Computed values

With HSE, we obtain for interstitial H atom in the vicinity of the a-HfO₂/a-InGaZn₄O₇ interface (z = 5.8 Å into a-HfO₂ (z = 0 at interface 2), nearest bonded atoms 1 O at q = +1 and 2 Hf at q = -1, εF = ε_VBM of a-InGaZn₄O₇, μ set by molecular H₂) (remark: one site in one model; not checked against measurements) a formation energy (q = 0) of 2.48 eV and a formation energy (q = -1) of 4.53 eV.
With HSE06 on r2SCAN+rVV10 geometries, we obtain for monoclinic (P21/c) HfO2 (clamped to the polar phase's (011) plane at +1% biaxial strain, in its own lowest orientation) (remark: not checked against measurements) a highest occupied level relative to that of the polar Pca2_1 film, aligned at the anions of -0.08 eV and a CBM relative to the polar Pca21 film's CBM, anion-aligned of -0.41 eV.
Calculations on the reaction [C2H3O2]* + Ru(C6H6)(chd) → [C2H3O2]Ru(C6H6)* + chd (Ru(C6H6)(chd) = (benzene)(1,3-cyclohexadiene)ruthenium) at a full inhibitor layer of acetic acid (bound by AcOH + OH* → C2H3O2* + H2O; 3.4 per nm²), less one molecule per cell, on amorphous SiO₂ surface bearing 4.1 OH groups per nm² (1.45 nm² slab cell, gas phase at 10 Pa) with transition-state theory on rev-vdW-DF2//r2SCAN+rVV10 (remark: not checked against measurements; from a constrained structure, not a true saddle; one patch of a glass that a learned potential made; the constraint may raise the top; the slab has a lower form; the true top may be higher; with estimated vibrations) yield a lg(k/s⁻¹) for the reaction starting from the adsorbed state, 250 °C of -16.5.
Calculations on crystalline germanium (Fd-3m) with 6.8×10²⁰ cm⁻³ of indium impurities occupying 1.56% of the lattice sites (periodically doped with neutral impurities, r2SCAN cell parameters from before doping, excluding SOC, CB edge read at the L point) with HSE06 on r2SCAN geometries (remark: not checked against measurements) yield a scattering potential of the dopant for valence band holes (product of cell volume and r.m.s. matrix element, wave vector change 0.55 Å⁻¹, 0.38 eV from the band edge) of 95 eV Å³.
Calculations on an O atom (bonded to Ru, and to Ru of the surface; one of 2 alike) of intact adsorbed RuO4 on H_fcc/Ru(0001) at θ_H = 1 (adsorbate coverage of 0.99 per nm²) with r2SCAN ΔSCF on r2SCAN+rVV10 geometries (remark: its lab check passed, but had no case like this; at best metastable, as a reacted form is lower) yield an O 1s core-level binding energy relative to EF (calibrated against one experimental peak) of 529.37 eV.
With LC-ωPBE-D3(BJ)/SMD//B3LYP-D4, we obtain for the aqueous cleavage of the Si-N bond of Si(NH2)2F-NHSiH3 (a cluster model of silicon nitride) by water (4 further explicit waters, in pure water, associative path) (remark: this method missed its lab check; ωB97M-V's Si-N barriers are far below those from measured etch rates) a ΔG‡(25 °C, largest rise from reactants or any earlier minimum) of 53.9 kJ/mol and a log10 k (Eyring, per bond, k in s⁻¹, 25 °C, pure water) of 3.4.
Calculations on perovskite SrTiO3 with 1 Sc for Ti and 1 Nb for Ti in 8 formula units (lowest arrangement found, stress-free, space group P1, pseudocubic axes a ≤ b ≤ c, single domain at 0 K and fixed strain) with r2SCAN+rVV10 with PBEsol's Born charges and ε∞ (remark: this method missed its lab check; a very soft mode makes the permittivity uncertain along one axis; functionals disagree over twofold along one direction; functionals give different space groups; the cell is polar, so this may be a frozen ferroelectric's response; omits the quantum motion that keeps real SrTiO3 non-polar) yield a lowest principal static dielectric constant of 76.0, a second-largest eigenvalue of the total (electronic + ionic) dielectric tensor of 206 and a static dielectric constant κ along the highest-permittivity principal axis of 278.
Calculations on a Sn-on-In substitution (SnIn) in GaInO₄Zn (R3m) (ordered structure, charge state +1, phonon-carrier scattering neglected, directionally averaged) with r2SCAN + T-matrix and Boltzmann transport (remark: this method missed its lab check on dopants that give free carriers; the defect's scattering is probably a little low; the real, disordered material conducts heat much less well) yield a lattice thermal conductivity at 300 K for a defect concentration of 1 × 10¹⁷ cm⁻³ of 24.8 W/mK, a lattice thermal conductivity at 300 K for a defect concentration of 1 × 10¹⁸ cm⁻³ of 24.8 W/mK, a lattice heat conductivity for 1 × 10¹⁹ defects per cubic centimeter at 300 K of 24.7 W/mK, a lattice thermal conductivity at 300 K for a defect concentration of 1 × 10²⁰ cm⁻³ of 24.1 W/mK and a κ_lat(300 K) at a defect concentration of 1×10²¹ cm⁻³ of 20.7 W/mK.
Calculations on the reactant complex (RC) of the oxidative addition RhCl(CO)(g) + HCl(g) → RhHCl₂(CO)(g) (on the triplet surface) with PBE0-D3(BJ)//ωB97X-D3(BJ) (remark: not checked against measurements) yield an enthalpy relative to the separated reactants at 298 K of -44.2 kJ/mol.
Calculations on the band of the torsion of CH3 bonded to C (mixed with the skeletal bend at N bonded to two C and Hf; 2 modes per cell) at the reacting site after the step O-H* + Hf(NEtMe)4 → O-Hf(NEtMe)3* + HNEtMe on Ge(100)-(2×1) with coadsorbed OH and H (one pair per dimer, all OH along one edge of the dimer row) (cell covering 1.3 square nanometres) with GGA-PBEsol (remark: not checked against measurements; the product may have lower forms) yield a surface-normal component of the infrared intensity per cell of 9.1 km/mol.
Calculations on interstitial W in 4H-SiC (P63mc) (4H polytype, charge +1, spin 1/2, about C3v symmetry, nucleus: W with 6 C at 2.19 to 2.31 Å and 6 Si at 2.21 to 2.55 Å, part of the defect and with the most spin) with DD-PBE0 on HSE06 geometries yield an atomic spin population (Voronoi partitioning) of 0.508 electrons.
Calculations on a Zn atom (bonded to 4 O; 3.64 Å from the defect) at an O vacancy holding two H (charge 0; as two H on metals; the missing O was bonded to 2 Ga and 1 Zn; nearest metals Ga at 1.7 Å, Zn at 1.9 Å, Ga at 2.9 Å, Zn at 3.4 Å and Zn at 3.6 Å) in non-crystalline Ga-Zn oxide of metal composition Ga:Zn = 1:5 with LAK on r2SCAN geometries (remark: such values missed their lab check; a learned potential made the glass; includes a lasting rearrangement of the glass) yield an electric quadrupole interaction constant C_Q(⁶⁷Zn) of -18.4 MHz.
Calculations on an In atom (bonded to 6 O at 2.09 to 2.46 Å) in amorphous In-Ga-Zn-O (In:Ga:Zn = 2:1:2) (melt-quench model no. 2, without defects) with r2SCAN with semicore states (remark: such values missed their lab check, which had only other elements; a learned potential made the glass) yield a quadrupole coupling constant C_Q of ¹¹⁵In of 283 MHz.
Calculations on gaseous Cu(thd) (name: (2,2,6,6-tetramethyl-3,5-heptanedionato)copper) with r2SCAN-D4//ωB97X-D3(BJ) (remark: not checked against measurements) yield a vertical electron affinity EA_v of 0.46 eV, an adiabatic electron affinity of 0.64 eV and a negative-ion vertical detachment energy of 1.27 eV.
With r2SCAN+rVV10//rev-vdW-DF2, we obtain for the reaction SiH2N(CH3)2* → SiHN(CH3)2* + H* on Si-terminated MnP-type RhSi(011) (axes b < a < c) (remark: not checked against measurements) an energy of reaction with all species adsorbed separately of 0.06 eV.
Calculations on an O atom (of a hydroxyl; neighbours Ga at 1.85 Å (which has 4 O), In at 2.16 Å (5 O); H at 0.990 Å; 0.99 Å from the defect) at interstitial H (charge +1; as a hydroxyl; nearest metals Ga at 2.4 Å, Ga at 2.6 Å, In at 2.8 Å, Zn at 3.1 Å and In at 3.3 Å) in amorphous In-Ga-Zn-O (In:Ga:Zn = 1:1:2) with r²SCAN (remark: such values missed their lab check; a learned potential made the glass) yield a C_Q(¹⁷O) of 7.65 MHz and an electric field gradient asymmetry parameter of 0.56.
Calculations on gaseous GeFCl3⁻ (doublet, anion of: trichlorofluorogermane) with ωB97X-D3(BJ) yield a Ge–F distance of 1.762 Å, a shortest distance from the central germanium atom to a ligand chlorine atom of 2.221 Å, a longest center-to-ligand Ge–Cl distance of 2.347 Å, a smallest angle subtended at germanium by two bonded chlorine atoms of 103 °, a largest chlorine–germanium–chlorine bond angle of 150 ° and a smallest Cl–Ge–F valence angle of 95 °.
Calculations on the aqueous cleavage of the Si-O bond of Si(OH)3-OPO(OH)2 (a cluster model of phosphosilicate glass) by water (3 further explicit waters, in pure water, associative path) with LC-ωPBE-D3(BJ)/SMD//B3LYP-D4 (remark: this method missed its lab check) yield a ΔG‡(25 °C, largest rise from reactants or any earlier minimum) of 44.4 kJ/mol and a log10 k (Eyring, per bond, k in s⁻¹, 25 °C, pure water) of 5.0.
Calculations on gaseous MoO(OSiH2OSiH2OSiH2OSiH2Cl)Cl3 with ωB97X-D3(BJ) yield a molecular dipole moment of 2.83 D.
Calculations on the rock-salt TiN(001) / bcc W(110) junction (sequence from the lowest layer up, 12:15 near-coincidence of surface cells, strains within 1.7%, 8° rotation between one crystal's close-packed rows and the next's) with PBEsol + Landauer transport (remark: the same calculation in r2SCAN missed its lab check on sharp joins of pure metals; an idealized interface) yield a resistance-area product of 1.54 fΩ m², a mean electron reflection coefficient for incidence from the bottom TiN layer of 64.9 %, an average reflection probability R for electrons incident from the upper W side of 55.8 % and an area-normalized Landauer conductance of 0.3922 ×10¹⁵ S/m².
Calculations on isolated palladium adatom on an unsupported 2H-WSe₂ monolayer with r2SCAN+rVV10 (remark: not checked against measurements) yield a neutral defect formation energy referenced to fcc Pd of 2.17 eV.
Calculations on adsorbed H atom on CO-precovered Ir(111), CO precoverage 5.8 × 10¹⁴ cm⁻² (1.03 nm² of surface per periodic cell) with rev-vdW-DF2 yield a minimum adsorbate–surface H–Ir distance of 1.60 Å.
With r2SCAN+rVV10, we obtain for the reaction Si-Si + H2O → Si-OH + H-Si of one molecule with one Si-Si bond in hydrogenated a-Si containing 10 atomic percent hydrogen (represented by H₁₂Si₁₀₈) (for a typical Si–Si bond of 2.37 Å, with 4 Si neighbors on the attacked atom and 4 on the leaving atom, whose other bonds make angles of 90°, 96° and 116° with this bond) (remark: barely checked against measurements; a learned potential made the glass; some cells of the glass have a lower form; probably about 0.2 eV too low, to judge by coupled cluster on molecules; the highest of 2 saddles; a higher saddle may lie on the way) a transition state energy ETS (referenced to the free gas and pristine glass) of 2.66 eV.
Calculations on Ge_Co in CoSi(100) (Co/Si-terminated, site depth 0.9 Å) (off-site relaxation of Ge) with BEEF-vdW on rescaled rev-vdW-DF2 geometries (remark: the same calculation in rev-vdW-DF2 missed its lab check on pure metals) yield an energy of the impurity at this site relative to the same kind of site 4.3 Å deep (negative means more stable here) of -2.78 eV.